DFT results

rev-vdW-DF2 gives CCC(C)O adsorbed on the Mo(321) surface a nearest-neighbour C_ads–Mo_surf distance of 2.05 Å, a nearest-neighbour O_ads–Mo_surf distance of 2.18 Å, a longest intra-adsorbate C-C bond length of 1.51 Å and a C–O bond length in the adsorbate of 1.39 Å.